Computed values

Formula & Symmetry & Case & Method & Result \\
\hline
Co15Ti2Y2 & R-3m & j: 1.4, double counting: fixed, bands: r2scan, kelvin: 600 & r2SCAN+DMFT at 600 K with J = 1.4 eV and a fixed double counting, paramagnetic, with an assumed rate for phonons & DMFT-calculated dc resistivity in the PM phase at 600 K 95.5 uOhm cm \\
HgIn2O4 & Fd-3m & - & DFT (r2SCAN) & BTE-calculated LTC along the a axis at room temperature using r2SCAN 4.30 W m⁻¹ K⁻¹; r2SCAN lattice thermal conductivity κL in the b direction at room temperature from the phonon Boltzmann equation 4.30 W m⁻¹ K⁻¹; phonon thermal conductivity along the c axis at room temperature from r2SCAN Boltzmann transport calculations 4.30 W m⁻¹ K⁻¹; κ-weighted median phonon MFP (r2SCAN, BTE, 300 K) 8.5 nm; isotope-pure κph at room temperature, averaged over directions (BTE, r2SCAN) 4.31 W m⁻¹ K⁻¹; four-phonon contribution to the total scattering rate of heat-carrying phonons at room temperature (BTE, r2SCAN) 7.9 % \\
GaTe2Y3 & C2/m & temperature: 300, grain: 20 & DFT (r2SCAN) & four-phonon contribution to the total scattering rate of heat-carrying phonons at room temperature (BTE, r2SCAN) 10.8 %; κ-weighted median phonon MFP (r2SCAN, BTE, 300 K) 28.6 nm \\
FeGa3Mn2(011) surface & Cmce & - & DFT (r2SCAN) & surface energy γ 1.62 J/m² \\
Zr5CoSb3 & P63/mcm & - & DFT (r2SCAN) & total magnetic moment per atom 0.00 Bohr magnetons per atom \\
AsS2Sb2 & C2/m & gap: HSE06, wavelength: 589, thickness: 500 & r2SCAN+rVV10 with independent particles and HSE06's gap & polarization-dependent absorption edge shift 0.67 eV; α at λ = 589 nm 17.42 per μm; maximum theoretical power conversion efficiency (PCE) of a solar absorber layer 500 nm thick 16.6 %; IPA optical dielectric constant 14.39 \\
Al2CTe(102) surface & I-42d & - & r2SCAN+rVV10 & surface energy γ 1.26 J/m² \\
Ag5F8Sc & C2 & - & hybrid DFT (HSE06) & Δn at 193 nm (HSE06 bands) 0.056; refractive index n at 193 nm from the HSE06 band structure 1.90 \\
Al2Au5Cd(101) surface & Immm & - & DFT (r2SCAN) & surface energy γ 0.76 J/m² \\
BiCa2H & P4/nmm & - & G0W0 with spin-orbit coupling & calculated band gap 1.00 eV \\
Y4Mg3Ir2 & P2/m & (100) surface & DFT (LDA) & surface energy γ 0.91 J/m² \\
Ag2Al2SeS3 & C2 & - & r2SCAN+rVV10 & volume per atom 21.7 Å³/atom \\
CuHf2Pt & Fm-3m & - & DFT (r2SCAN) & bulk modulus B0 167 GPa \\
AlBiO6Te & P-31c & - & DFT (r2SCAN) & high-frequency dielectric constant ε∞ (r2SCAN) 4.43 \\
TiW4 & C2/m & - & Meep, on r2SCAN & dense L/S contrast of the mask 90.4 %; mask-induced best-focus difference between two pitches 11.8 nm \\
Rb3Au7 & Cmmm & - & the Boltzmann equation for a metal (r2SCAN, scaled by Ziman's formula, with PBEsol's spin-orbit correction) & ρph(77 K) from Ziman's formula (r2SCAN, with any SOC correction) 9.55 uOhm cm \\
CdGaSSb & R3m & temperature: 300, bands: hse06, carriers: electrons, doping: 18 & strained cells' levels (r2SCAN, without spin-orbit coupling) & conduction-band deformation potential 4.5 eV \\
BiCa2F & P2_1/c & - & G₀W₀@r2SCAN (with r2SCAN's spin-orbit coupling added) & calculated direct bandgap Eg,dir (G0W0 with SOC) 1.56 eV; calculated energy difference between the lowest direct and fundamental quasiparticle gaps (G₀W₀ including spin–orbit coupling) 0.00 eV \\
SbPO4 & P21/m & - & strained cells' levels (r2SCAN, without spin-orbit coupling) & deformation potential constant for holes 2.6 eV \\
Na2AgP & Cmcm & - & Boltzmann equation in r2SCAN & relative coherence contribution to the lattice thermal conductivity at room temperature (BTE, r2SCAN) 12.54 %; anisotropy factor κ_lat(max)/κ_lat(min) at room temperature from the BTE with the r2SCAN meta-GGA 1.31; lattice contribution to the thermal conductivity along the least conducting axis at room temperature, calculated by solving the BTE with the r²SCAN functional 1.49 W m⁻¹ K⁻¹; ⟨Γ/ω⟩ (phonon BTE, r2SCAN, 300 K) 4.51 %; average lattice thermal conductivity at room temperature from the Boltzmann transport equation with r2SCAN 1.66 W m⁻¹ K⁻¹ \\
CsMgS3Sc & Cmcm & temperature: 600 & DFT (r2SCAN) & largest eigenvalue of κ_lat (r2SCAN, phonon BTE, T = 600 K) 1.60 W m⁻¹ K⁻¹; isotope-pure κph at T = 600 K, averaged over directions (BTE, r2SCAN) 1.14 W m⁻¹ K⁻¹; four-phonon contribution to the total scattering rate of heat-carrying phonons at 600 K (BTE, r2SCAN) 23.5 %; κ-weighted median phonon MFP (r2SCAN, BTE, 600 K) 3.3 nm; BTE-calculated LTC along the a axis at 600 K using r2SCAN 1.60 W m⁻¹ K⁻¹; r2SCAN lattice thermal conductivity κL in the b direction at 600 K from the phonon Boltzmann equation 0.47 W m⁻¹ K⁻¹ \\
Ca3SSe2 & Cc & - & r2SCAN+rVV10 & E_form -2.03 eV/atom \\
B2NbO6Rb & Pmn2_1 & - & r2SCAN+rVV10 & E_form -2.73 eV/atom \\
Ba3Pd4Sb4 & C2/m & - & the Boltzmann equation for a metal (on r2SCAN's electron-phonon coupling, with PBEsol's spin-orbit correction) & r2SCAN electron mean free path at room temperature, including any spin-orbit correction 4.4 nm; phonon-limited electrical resistivity at room temperature 67.82 uOhm cm; r2SCAN resistivity of a square wire of width 8 nm at room temperature, including any spin-orbit correction 64.1 uOhm cm; Drude relaxation time at room temperature (r2SCAN, with any spin-orbit correction) 8.8 fs; maximum-to-minimum directional resistivity ratio from r2SCAN with any spin-orbit coupling correction 2.74; ρph(300 K) along the best-conducting direction (r2SCAN, SOC-corrected where applicable) 45.91 uOhm cm \\